DFT results

- Rh(111) with adsorbed RhF5: rev-vdW-DF2 nearest-neighbour distance from adsorbate Rh to surface Rh 2.62 angstrom, minimum bond length from adsorbed-species fluorine to surface rhodium 2.11 angstrom, length of the longest Rh-F bond within the adsorbed species 2.01 angstrom